DFT results

| compound | symmetry | case | functional | remark | orbital contribution to the transverse MR ratio (3-axis avg., B·λ = 100 T·nm) [%] | orbital contribution to the transverse MR ratio (3-axis avg., B·λ = 1000 T·nm) [%] | longitudinal orbital MR ratio [ρ(B) − ρ(0)]/ρ(0) at Bℓ = 100 T nm, three-axis mean [%] | longitudinal orbital MR ratio [ρ(B) − ρ(0)]/ρ(0) at Bℓ = 1000 T nm, three-axis mean [%] |
|---|---|---|---|---|---|---|---|---|
| Pd5As | C2/m | r2SCAN structure, axes a < b < c | r2SCAN + Boltzmann transport with a constant mean free path | not checked against measurements | 2.0 | 48 | 1.2 | 28 |
| Li₁₃Sn₅ | P3̄m1, #164 | geometry optimized at the r²SCAN level | PBEsol + Boltzmann transport with a constant mean free path | not checked against measurements | 1.8 | 59 | 1.2 | 25 |
| cubic antiperovskite La₃AlN | - | geometry optimized at the r²SCAN level | r2SCAN + Boltzmann transport with a constant mean free path | not checked against measurements; without dispersion, so weakly bound layers or chains may lie too far apart | 1.3 | 26 | 0.46 | 4.9 |
| BaMo₃Se₃ | P6₃/m, #176 | geometry optimized at the r²SCAN level | LAK + Boltzmann transport with a constant mean free path | not checked against measurements | 2.1 | 75 | 0.84 | 24 |
| ZrP₂ | Pnma, #62 | r2SCAN-optimized geometry with lattice parameters b < a < c | r2SCAN + Boltzmann transport with a constant mean free path | not checked against measurements | 2.5 | 86 | 0.85 | 21 |
| HfCd | P4/nmm, #129 | geometry optimized at the r²SCAN level | LAK + Boltzmann transport with a constant mean free path | not checked against measurements | 0.91 | 41 | 0.56 | 19 |
| Pt₂Ga₃ | P3̄m1, #164 | geometry optimized at the r²SCAN level | LAK + Boltzmann transport with a constant mean free path | not checked against measurements | 0.62 | 20 | 0.29 | 8.0 |
| BaMg₂Pb₂ | P4/nmm, #129 | geometry optimized at the r²SCAN level | r2SCAN + Boltzmann transport with a constant mean free path | not checked against measurements | 2.6 | 120 | 1.3 | 22 |
| Ca5Hg3 | I4/mcm | r2SCAN structure | HSE06 + Boltzmann transport with a constant mean free path | not checked against measurements | 7.9 | 120 | 3.5 | 33 |
| Nb₆Zn₇ | R3̄m, #166 | geometry optimized at the r²SCAN level | PBEsol + Boltzmann transport with a constant mean free path | not checked against measurements | 6.0 | 140 | 2.9 | 42 |
| Ta₅Ga₃ | I4/mcm, #140 | geometry optimized at the r²SCAN level | LAK + Boltzmann transport with a constant mean free path | not checked against measurements | 4.0 | 83 | 2.2 | 34 |
| BaMg2Si2 | I4/mmm | r2SCAN structure | HSE06 + Boltzmann transport with a constant mean free path | not checked against measurements | 3.4 | 120 | 1.2 | 13 |
| YAl₂Si₂ | P3̄m1, #164 | geometry optimized at the r²SCAN level | LAK + Boltzmann transport with a constant mean free path | not checked against measurements | 0.67 | 28 | 0.63 | 30 |
| SrAl₂Si₂ | P3̄m1, #164 | geometry optimized at the r²SCAN level | PBEsol + Boltzmann transport with a constant mean free path | not checked against measurements | 2.4 | 84 | 0.79 | 14 |
| InTaSe2 | P-6m2 | r2SCAN structure | PBEsol + Boltzmann transport with a constant mean free path | not checked against measurements; the lattice has imaginary phonons at 295 K in one or more functionals | 1.1 | 35 | 0.39 | 7.7 |
| ZrPd | Cmcm | r2SCAN structure, axes a < c < b | PBEsol + Boltzmann transport with a constant mean free path | not checked against measurements; the lattice has imaginary phonons at 295 K in one or more functionals | 1.3 | 37 | 0.61 | 17 |
| La2Zn5Pb | Cmcm | r2SCAN structure, axes a < c < b | r2SCAN + spin-orbit coupling + Boltzmann transport with a constant mean free path | not checked against measurements | 3.4 | 84 | 1.5 | 33 |
| LaZn₅ | P6/mmm, #191 | geometry optimized at the r²SCAN level | r2SCAN + spin-orbit coupling + Boltzmann transport with a constant mean free path | not checked against measurements | 1.7 | 41 | 0.74 | 15 |
| LaNi2Si2 | I4/mmm | r2SCAN structure | r2SCAN + spin-orbit coupling + Boltzmann transport with a constant mean free path | not checked against measurements | 0.88 | 19 | 0.31 | 6.6 |
| SrHgPb | P6₃mc, #186 | geometry optimized at the r²SCAN level | HSE06 + Boltzmann transport with a constant mean free path | not checked against measurements | 6.8 | 180 | 2.1 | 23 |
| MoSi2-type TaNi₂ | - | geometry optimized at the r²SCAN level | r2SCAN + Boltzmann transport with a constant mean free path | not checked against measurements; the lattice has imaginary phonons at 295 K in one or more functionals | 0.27 | 17 | 0.14 | 8.2 |
| Rb | Im-3m | r2SCAN structure | r2SCAN + spin-orbit coupling + Boltzmann transport with a constant mean free path | not checked against measurements | 0.00 | 0.014 | 0.00 | 0.006 |
| gamma2′-AuCd | - | r2SCAN-optimized geometry with lattice parameters b < a < c | r2SCAN + Boltzmann transport with a constant mean free path | not checked against measurements | 1.5 | 31 | 0.51 | 9.2 |
| RbIn₄ | I4/mmm, #139 | geometry optimized at the r²SCAN level | PBEsol + Boltzmann transport with a constant mean free path | not checked against measurements | 4.0 | 90 | 1.4 | 20 |